Simulation summary

At the binary-encounter-Bethe (BEB) theory on G0W0 levels//ωB97X-D3(BJ) level, gaseous RuO2Br (name: bromodioxoruthenium) (remark: not checked against measurements) shows a maximum total electron ionization cross section σ_max of 11.6 Å² and an energy of the electron-impact ionisation cross-section maximum of 81 eV.

At the binary-encounter-Bethe (BEB) theory on Hartree-Fock orbitals with an ωB97M-V threshold level, gaseous As(OMe)2 (name: dimethoxoarsenic) (remark: this method missed its lab check) shows a maximum total electron ionization cross section σ_max of 11.8 Å².

At the binary-encounter-Bethe (BEB) theory on G0W0 levels//ωB97X-D3(BJ) level, gaseous Ge(O)H2 (name: dihydridooxogermanium) (remark: this method missed its lab check) shows a maximum total electron ionization cross section σ_max of 6.02 Å².

At the binary-encounter-Bethe (BEB) theory on Hartree-Fock orbitals with an ωB97M-V threshold level, gaseous B(OMe)2 (name: dimethoxoboron) (remark: this method missed its lab check) shows a maximum total electron ionization cross section σ_max of 10.0 Å².

According to binary-encounter-Bethe (BEB) theory on G0W0 levels//ωB97X-D3(BJ), gaseous RuF2(CO) (name: carbonyldifluororuthenium) (remark: not checked against measurements) has a maximum total electron ionization cross section σ_max of 10.7 Å² and an energy of the electron-impact ionisation cross-section maximum of 98 eV.

At the binary-encounter-Bethe (BEB) theory on G0W0 levels//ωB97X-D3(BJ) level, gaseous Nb(NEt2)2 (name: bis(diethylamido)niobium) (remark: not checked against measurements) shows a maximum total electron ionization cross section σ_max of 36.9 Å² and an energy of the electron-impact ionisation cross-section maximum of 69 eV.

At the binary-encounter-Bethe (BEB) theory on G0W0 levels//ωB97X-D3(BJ) level, gaseous OMCTS (name: octamethylcyclotetrasiloxane) (remark: this method missed its lab check) shows a maximum total electron ionization cross section σ_max of 43.5 Å².

At the binary-encounter-Bethe (BEB) theory on Hartree-Fock orbitals with an ωB97M-V threshold level, gaseous Al(NEtMe)3 (name: tris(ethylmethylamido)aluminium) (remark: this method missed its lab check) shows a maximum total electron ionization cross section σ_max of 34.1 Å².

According to binary-encounter-Bethe (BEB) theory on G0W0 levels//ωB97X-D3(BJ), gaseous AlH2(nPr) (name: dihydrido(propyl)aluminium) (remark: this method missed its lab check) has a maximum total electron ionization cross section σ_max of 13.1 Å².

At the binary-encounter-Bethe (BEB) theory on G0W0 levels//ωB97X-D3(BJ) level, gaseous TeBr3 (name: tellurium tribromide) (remark: this method missed its lab check) shows a maximum total electron ionization cross section σ_max of 18.5 Å².

At the binary-encounter-Bethe (BEB) theory on Hartree-Fock orbitals with an ωB97M-V threshold level, gaseous Al(NEtMe)2 (name: bis(ethylmethylamido)aluminium) (remark: this method missed its lab check) shows a maximum total electron ionization cross section σ_max of 23.7 Å².

At the binary-encounter-Bethe (BEB) theory on Hartree-Fock orbitals with an ωB97M-V threshold level, gaseous InMe2F (name: fluorodimethylindium) (remark: this method missed its lab check) shows a maximum total electron ionization cross section σ_max of 10.4 Å².

According to binary-encounter-Bethe (BEB) theory on G0W0 levels//ωB97X-D3(BJ), gaseous LaCl3(SMe2) (name: trichloro(dimethyl sulfide)lanthanum) (remark: not checked against measurements) has a maximum total electron ionization cross section σ_max of 26.0 Å² and an energy of the electron-impact ionisation cross-section maximum of 67 eV.

According to binary-encounter-Bethe (BEB) theory on Hartree-Fock orbitals with an ωB97M-V threshold, gaseous Si(iPr)3 (name: triisopropylsilicon) (remark: this method missed its lab check) has a maximum total electron ionization cross section σ_max of 27.8 Å².

At the binary-encounter-Bethe (BEB) theory on Hartree-Fock orbitals with an ωB97M-V threshold level, gaseous Cu(nacnac)(C2H4) (name: (N,N'-dimethyl-2,4-pentanediiminato)(ethylene)copper) (remark: not checked against measurements) shows a maximum total electron ionization cross section σ_max of 27.9 Å² and an energy of the electron-impact ionisation cross-section maximum of 84 eV.

According to binary-encounter-Bethe (BEB) theory on Hartree-Fock orbitals with an ωB97M-V threshold, gaseous Bi(SH) (name: (sulfanyl)bismuth) (remark: this method missed its lab check) has a maximum total electron ionization cross section σ_max of 9.47 Å².

At the binary-encounter-Bethe (BEB) theory on Hartree-Fock orbitals with an ωB97M-V threshold level, gaseous InCl2(iPr-amd) (name: dichloro(N,N'-diisopropylacetamidinato)indium) (remark: this method missed its lab check) shows a maximum total electron ionization cross section σ_max of 32.5 Å².

According to binary-encounter-Bethe (BEB) theory on G0W0 levels//ωB97X-D3(BJ), gaseous WF3(NH2) (name: amidotrifluorotungsten) (remark: not checked against measurements) has a maximum total electron ionization cross section σ_max of 10.9 Å² and an energy of the electron-impact ionisation cross-section maximum of 95 eV.

According to binary-encounter-Bethe (BEB) theory on G0W0 levels//ωB97X-D3(BJ), gaseous TaO(OH)2 (name: dihydroxooxotantalum) (remark: not checked against measurements) has a maximum total electron ionization cross section σ_max of 10.5 Å² and an energy of the electron-impact ionisation cross-section maximum of 86 eV.

According to binary-encounter-Bethe (BEB) theory on G0W0 levels//ωB97X-D3(BJ), gaseous GeF(NH2)3 (name: triaminofluorogermane) (remark: this method missed its lab check) has a maximum total electron ionization cross section σ_max of 12.3 Å².

At the binary-encounter-Bethe (BEB) theory on G0W0 levels//ωB97X-D3(BJ) level, gaseous BCl2(O2CH) (name: dichloro(formato)borane) (remark: this method missed its lab check) shows a maximum total electron ionization cross section σ_max of 12.7 Å².

At the binary-encounter-Bethe (BEB) theory on G0W0 levels//ωB97X-D3(BJ) level, gaseous B(tBu)Cl2 (name: (tert-butyl)dichloroborane) (remark: this method missed its lab check) shows a maximum total electron ionization cross section σ_max of 20.1 Å².

According to binary-encounter-Bethe (BEB) theory on G0W0 levels//ωB97X-D3(BJ), gaseous MoCl5(hmds) (name: (bis(trimethylsilyl)amido)pentachloromolybdenum) (remark: not checked against measurements) has a maximum total electron ionization cross section σ_max of 51.4 Å² and an energy of the electron-impact ionisation cross-section maximum of 68 eV.

At the binary-encounter-Bethe (BEB) theory on Hartree-Fock orbitals with an ωB97M-V threshold level, gaseous BMe(OH) (name: hydroxo(methyl)boron) (remark: this method missed its lab check) shows a maximum total electron ionization cross section σ_max of 6.62 Å².